First-principles data

compound; space group; case; theory; remark; result
In-Ga-Zn oxide (amorphous, 3:1:2 metal atomic ratio); -; "Ga atom (neighbours O at 1.86, 1.88, 1.94 and 2.30 Å; nearest metal Ga at 2.97 Å; 1.69 Å from the defect) with the most spin in its sphere at an O vacancy with one H 2.7 Å away (charge 0; as H on metal; the missing O was bonded to 1 In, 1 Ga and 2 Zn; the metals nearest to the vacant site are Ga at 1.7 Å, In at 2.0 Å, Zn at 2.8 Å, Zn at 3.0 Å and Zn at 3.0 Å)"; HSE06 on r2SCAN geometries; "not checked against measurements; a learned potential made the glass; it may ionize in a larger cell; this method's Ga and In couplings were 30 to 70% too small in two measured radicals; the isotropic part lacks core polarization; this form is never the stable one in HSE06"; "⁶⁹Ga isotropic HFC constant 1869 MHz; ⁶⁹Ga hyperfine tensor principal component with the smallest absolute value 1802 MHz; principal ⁶⁹Ga hyperfine coupling constant of intermediate magnitude 1803 MHz; largest-magnitude principal value of the ⁶⁹Ga hyperfine tensor 2001 MHz"
reaction Ir(MeCp)(chd)* → Ir(cyclo[CH2CHCHCHCHCH])(MeCp)* + H* on Ir(211) precovered with 7.7 O per nm²; -; 1.82 nm² cell, chd: 1,3-cyclohexadiene; harmonic transition-state theory on RPBE//rev-vdW-DF2; "the barrier may be far too high, as the path may not begin at the reactant's lowest pose; may be too fast, as any rise to the separated fragments isn't counted"; decadic logarithm of the reactive sticking coefficient at 300 °C in the absence of blocking by the layer -37.0
rhombohedral perovskite lanthanum aluminum oxide; -; (V_Al–Mg_Al) defect complex, lowest-energy configuration for each charge state; r²SCAN; "rough, as the host's stress is far from linear; not checked against measurements"; "relaxation volume in charge state -2 with the Fermi level at the valence band maximum 12.7 Å^3; relaxation volume in charge state -2 with the Fermi level at the conduction band minimum 14.6 Å^3; ∂E^f/∂ε_biax, (001) plane, tensile ε > 0, q = -2, E_F = VBM -330 meV/%; strain derivative of the defect formation energy for uniaxial stress along [100] (tensile strain positive), charge state -2, E_F at the VBM, minimum over defect orientations -103 meV/%; strain coefficient of the formation energy (tension positive) for uniaxial loading along [100] with free lateral relaxation, most positive over orientations, charge -2, Fermi level at E_V -48 meV/%"
carbon; Fd-3m; Au_C center, charge -2, spin 1/2, about Cs symmetry, nucleus: C with 4 C at 1.52 to 1.55 Å, 5.35 Å from the atom with the most spin, mean of 2 alike; HSE06; -; "isotropic ¹³C hyperfine coupling constant 25.5 MHz; dipolar part of the ¹³C hyperfine interaction, (A∥ − A_iso)/2 1.90 MHz; net unpaired spin inside the atomic Voronoi polyhedron 0.016 electrons; net s-electron spin within the atom's projector augmented-wave sphere 0.004 electrons; p-orbital spin population in the atom's PAW sphere 0.009 electrons"